Computed values

According to PBEsol, the point defect Fe_{Cr} in MgCrF6 (space group R-3) (substitution level 1/4) has a density of states N(E) averaged over approximately E_F ± 0.4 eV of 0.456 states/eV per atom, an electron spin polarization in an energy window around E_F of 99.70 %, a M_tot per cell of 10 μ_B and a largest local spin magnetic moment μ_spin of 3.461 μ_B. At the HSE06 level, the point defect Li_{Si} in quartz (SiO2) (space group P3221) (x_Li = 16.7%) (remark: doubtful: the cells may differ in a second way, such as a distortion that only some of them made, so their differences needn't come from the stated change) shows a calculated largest energy gap near the Fermi level of 3.729 eV and a calculated E_LUMO − E_HOMO of 0.109 eV. Experimentally, undoped SiO2 (quartz, P3121) has a band gap of 9.0 eV (approximate). According to HSE06, Hf2O (space group Pnnm) (remark: doubtful: it includes the strain energy of another functional's geometry) has a ΔE_f of -1.79 eV atom⁻¹. According to vdW-DF-C09, the point defect Ag_{Au} (4-fold site) in La2IrAu3Al4 (space group C222) (substitution level 1/9) (remark: doubtful: it includes the strain energy of another functional's geometry) has a substitution energy of 0.77 eV. At the v2-sregTM level, TiPt8 (space group I4/mmm) shows a density of states N(E) averaged over approximately E_F ± 0.2 eV of 0.915 states/eV per atom. At the HSE06 level, an ultrathin sheet of MgSnO2 (space group Pmm2) (1 monolayer) (remark: doubtful: it includes the strain energy of another functional's geometry) shows a ΔE_f of -1.81 eV atom⁻¹. At the r2SCAN+D3(BJ) level, YFeI (space group C2/m) shows a total magnetic moment per atom of 0.38 μB per atom. According to HSE06, the (100) facet of MgCdZn2O4 (space group I-4m2) (4.4 Å thick film) has a calculated lowest direct bandgap of 2.931 eV. According to rev-vdW-DF2, the (101) facet of RhSn2 (space group I4/mcm) (10.6 Å thick film) has a vacuum work function of 4.57 eV. At the r2SCAN level, the (100) facet of Sr2InSn (space group P21/m) (18.7 Å thick film) shows a density of states N(E) averaged over approximately E_F ± 0.2 eV of 0.507 states/eV per atom. At the r2SCAN+D3(BJ)-ATM level, the point defect Cu_{Zn} (site 5 of 6) in Cd2Zn6S5Te3 (space group P3m1) (substitution level 1/18) (remark: doubtful: it includes the strain energy of another functional's geometry) shows a substitution energy of 0.94 eV. At the LDA level, the point defect V_{Cl}^0 (site 1 of 2) in Ag2PbSnCl6 (space group R3) (30-atom simulation cell, with respect to the elemental phases) (remark: doubtful: it includes the strain energy of another functional's geometry) shows a formation energy of 3.35 eV. According to LDA, a (110) slab of MoMn2Al (t ≈ 8 Å, outermost Al atoms replaced with Ga) has a vacuum work function of 4.75 eV. According to SevenNet-0 (machine-learned potential), the (100) surface of Ag4Cu (space group I4/m) (9.5 Å film) has a surface formation energy of 1.01 J m-2. According to SOGGA, the point defect C_{N} in RbVN2 (space group Fd-3m) (substitution level 1/16) has a calculated largest energy gap near the Fermi level of 0.278 eV and a calculated E_LUMO − E_HOMO of 0.000 eV. According to r2SCAN, In3PAs2 (space group I-4m2) has a directional harmonic mean hole mass ⟨1/m_h*⟩⁻¹ of 0.071 m_e.